First-principles data

compound	case	functional	remark	log10 of the ratio of the uptake rate on Co(0001) to that on SiO2 at 250 °C	log10 of the ratio of the uptake rate on Co(0001) to that on SiO2 at 350 °C
bare Co(0001) versus amorphous SiO2 with 4.1 OH per nm²	initial uptake of (ethylcyclopentadienyl)(pyrrolyl)ruthenium with no inhibitor, precursor at 10 Pa	transition-state theory on r2SCAN+rVV10 (no better than guessing on published processes)	this method missed its lab check on sticking probabilities; first steps on ideal surfaces, not a film's selectivity; one patch of a glass that a learned potential made; the slab has a lower form; this approach missed its lab check on selectivity; uptake on Co(0001) may be too high; uptake on SiO2 is rough	5.8	4.9